Computed values

orthorhombic Be₂CdSe₃ (Fdd2), (010) facet, thickness t = 17.4 Å by DFT-HSE06 => electron affinity 2.89 eV
tetragonal Cr₅Ir (P4/mmm), (110) facet, thickness t = 8.0 Å by PBEsol+DMFT => largest lasting magnetic moment of any d shell in the paramagnetic regime 1.506 μB, largest unscreened (instantaneous) d-shell local moment 2.585 μB, effective mass enhancement 1.719
BaSrF₂, (112̄0) surface slab, around 9 Å in thickness, indices relative to the ordered structure's axes, outermost Ba exchanged for Mg by DFT-PBEsol => workfunction 2.47 eV
orthorhombic RbKPt₂O₄ (Amm2), (010) facet, thickness t = 9.5 Å by DFT-PBEsol => density of states within about 0.2 eV of the Fermi energy 0.529 states/eV per atom
rhombohedral PbCdSTe (R3m), (112̄0) facet, thickness t = 4.2 Å by AM05 => ionization potential (IP) 5.04 eV
orthorhombic Sn₃SiGe (Imm2) by PET-OMAD-S (machine-learned potential) => heat of formation 0.08 eV per atom
tetragonal ScNbCo₂ (P4/mmm), (110) facet, thickness t = 4.3 Å by DFT-r2SCAN (remark: doubtful) => workfunction 3.83 eV
CaCu₄Zn₄, (101) surface slab, ~11 Å thick, indexed on the ordered crystal's axes by OFR2 => density of states within about 0.2 eV of the Fermi energy 0.424 states/eV per atom